{"formula": "hexagonal KIBr2", "sg": "P63/mmc, #194", "xc": "PBEsol", "hole effective mass (harmonic mean over directions) [m_e]": 1.880, "elastic stiffness c11 [GPa]": 8.52, "elastic stiffness c12 [GPa]": 6.35, "elastic stiffness c13 [GPa]": 8.59, "elastic stiffness c33 [GPa]": 21.78}
{"formula": "CoNi2Pd", "sg": "P4/mmm", "case": "-1% biaxial strain in the (001) plane", "xc": "PBEsol", "volume per atom [Å³ per atom]": 11}
{"formula": "tetragonal Ru-Co-Ni-Al compound Ru3CoNiAl5", "sg": "P4mm, #99", "case": "at 8 GPa", "xc": "PET-OMat-S (machine-learned potential)", "volume per atom [Å³ per atom]": 12}
{"formula": "triclinic BaSrAu2O8 (barium strontium gold oxide)", "sg": "P1, #1", "xc": "r2SCAN", "volume per atom [Å³ per atom]": 15}
{"formula": "monoclinic Pd-Pt compound Pd5Pt4", "sg": "C2/m, #12", "xc": "PET-OMAD-S (machine-learned potential)", "enthalpy of formation [eV per atom]": 0.0}
{"formula": "RuNiPtTi", "sg": "F-43m", "xc": "MACE-MPA-0 (machine-learned potential)", "remark": "without LO-TO splitting", "ω_max(Γ) [cm^-1]": 161}
{"formula": "rhombohedral SnBiSe3 (tin bismuth selenide)", "sg": "R-3, #148", "case": "-1.6% biaxial strain in the (0001) plane", "xc": "HSE06+D3", "calculated E_gap [eV]": 0.8}
{"formula": "rhombohedral RbBrI6", "sg": "R-3m, #166", "case": "on the lattice of KBrI6", "xc": "r2SCAN", "hole effective mass (harmonic mean over directions) [m_e]": 1.778}
{"formula": "WPdNi2Ge2", "sg": "P4mm", "xc": "PBEsol", "N(E) within ~0.2 eV of E_F [states/eV per atom]": 0.770, "VRH shear modulus G [GPa]": 59.62, "Young's modulus E in the Hill approximation [GPa]": 163.3, "elastic stiffness c11 [GPa]": 250.6, "elastic stiffness c12 [GPa]": 180.1, "elastic stiffness c13 [GPa]": 175.4}
{"formula": "tetragonal La-Zn-Al compound La2Zn5Al3", "sg": "P-4m2, #115", "case": "at 4.5 GPa", "xc": "r2SCAN+SOC", "calculated E_gap [eV]": 0.0}
{"formula": "rhombohedral FeAg2Se2O6", "sg": "R-3m, #166", "xc": "MACE-MPA-0 (machine-learned potential)", "remark": "not the ground state", "elastic stiffness c11 [GPa]": 122.8, "elastic stiffness c12 [GPa]": 68.00, "elastic stiffness c13 [GPa]": 37.33, "elastic stiffness c33 [GPa]": 87.86, "elastic stiffness c44 [GPa]": -11.56}
{"formula": "rhombohedral Hg4Mg3Se2Te5", "sg": "R3m, #160", "xc": "LDA", "remark": "doubtful: it includes the strain energy of another functional's geometry", "enthalpy of formation [eV per atom]": -0.5}